Computed values

[r²SCAN] a-InGaZnO4 model prepared by cooling at 270 K/ps, O atom (bonded to 3 In and 1 Ga; 3.53 Å from the defect) at interstitial H (charge +1; as a hydroxyl; nearest metals Ga at 2.6 Å, Zn at 2.7 Å, In at 2.7 Å, In at 3.0 Å and In at 3.0 Å) (remark: not checked against measurements; a learned potential made the glass; includes a lasting rearrangement of the glass; without the cell's charged background, about 0.2 eV higher per unit of positive charge; with the core hole its sign may differ): initial-state contribution to the O 1s binding energy shift from the average over O atoms in the defect-free film = 0.01 eV, initial-state O 1s core-level binding energy shift relative to the same atom in the defect-free structure = -0.06 eV